DFT results

Task: estimate the r²SCAN result for an O atom (bonded to 1 In, 1 Ga and 2 Zn; 3.79 Å from the defect) at interstitial H (charge -1; as a hydroxyl; nearest metals Ga at 2.3 Å, Zn at 2.4 Å, Zn at 2.7 Å, Ga at 2.8 Å and In at 2.9 Å) in reduced-density amorphous InGaZnO$_{4}$ (ρ = 5.53 g cm⁻³) (remark: such values missed their lab check; a learned potential made the glass; metals trap two of the electrons, and in HSE06 such forms are almost never as stable as charge +1).
Answer: NQCC C_Q for ¹⁷O 2.63 MHz and EFG asymmetry parameter η 0.68